formula & functional & remark & log10 of the forward rate constant in s⁻¹ (200 °C) & log10 of the forward rate constant in s⁻¹ (300 °C) & log10 of the forward rate constant in s⁻¹ (400 °C) & log10 of the backward rate constant in s⁻¹ (300 °C, per site at unit coverages) \\
\hline
*CH3C(O)CHC(O)O → *CH3C(O)CHCO + *O over Cu(111) & harmonic transition-state theory on optB88-vdW//rev-vdW-DF2 & the same calculation in rev-vdW-DF2 missed its lab check on barriers & 1.9 & 4.0 & 5.5 & 11.0 \\